Ti2Mo6CN3 [C2], O substituting for N (next to 6 Mo), 1 in 9 by HSEsol → electronic density of states near the Fermi level (within about 0.4 eV) 0.360 states/eV per atom
LaCd3 [P63/mmc] by HISS → electronic density of states near the Fermi level (within about 0.4 eV) 0.521 states/eV per atom
Au3O4 [P21/c], Pd substituting for Au (site 2 of 2), 1 in 12 by PBEsol → electronic density of states near the Fermi level (within about 0.4 eV) 0.351 states/eV per atom
MnFe14Ge [Cmmm] by SOGGA → electronic density of states near the Fermi level (within about 0.4 eV) 1.011 states/eV per atom, spin polarization near E_F 11.44 %, largest atomic spin magnetic moment 2.375 Bohr magnetons
WPt6In [P4/mmm], neutral Pt vacancy (next to 4 In and 8 Pt), 32-atom cell by AM05 → electronic density of states near the Fermi level (within about 0.4 eV) 0.652 states/eV per atom
WTi2Si2C5 [R3m], Ge substituting for C (site 3 of 5), 1 in 20 by r²SCAN → electronic density of states near the Fermi level (within about 0.4 eV) 0.293 states/eV per atom
SrMg2Zn9 [C2/m], neutral Zn-site vacancy (site 2 of 3), 36-atom supercell by HISS → electronic density of states near the Fermi level (within about 0.4 eV) 0.247 states/eV per atom
copper germanium sulphide (Cu2GeS3) [Cm], substitutional Ru impurity at the Ge site, 1 out of 5 by r2SCAN+D3(BJ)-ATM → electronic density of states near the Fermi level (within about 0.4 eV) 0.171 states/eV per atom
Ba2Au4AgSi3 [P-4m2], neutral Ag on the Au site (site 2 of 3), 30-atom supercell by r2SCAN+SOC → electronic density of states near the Fermi level (within about 0.4 eV) 0.386 states/eV per atom
LuRhSn [P31m], substitutional Pt impurity at the Rh site (next to 6 Lu and 3 Sn), 1 out of 9 by r2SCAN+SOC → electronic density of states near the Fermi level (within about 0.4 eV) 0.478 states/eV per atom
ordered Zr0.5Ti0.5Si2 [P-1] by PBEsol → electronic density of states near the Fermi level (within about 0.4 eV) 0.279 states/eV per atom
SrCa5Zn6 [Cmmm] by HSE06 → electronic density of states near the Fermi level (within about 0.4 eV) 0.555 states/eV per atom
LaTiGe3 [P63/mmc] by optB88-vdW → electronic density of states near the Fermi level (within about 0.4 eV) 0.343 states/eV per atom
MnCo2CSn [P4/mmm], substitutional Pd impurity at the Co site, 1 out of 12 by PBEsol (remark: doubtful) → electronic density of states near the Fermi level (within about 0.4 eV) 0.797 states/eV per atom, spin polarization near E_F -14.08 %, net magnetic moment of the simulation cell (spin only) 3.204 Bohr magnetons, largest atomic spin magnetic moment 0.682 Bohr magnetons
ordered Hf0.8Zr0.2S1.8Te0.2 [P3m1], neutral S-site vacancy (site 5 of 9), 45-atom supercell by optB88-vdW → electronic density of states near the Fermi level (within about 0.4 eV) 0.297 states/eV per atom
CoCrAs2 [Pmn21], (100) surface, 6.9 Å film by HSEsol → electronic density of states near the Fermi level (within about 0.4 eV) 0.319 states/eV per atom, spin polarization near E_F 5.35 %, largest atomic spin magnetic moment 3.382 Bohr magnetons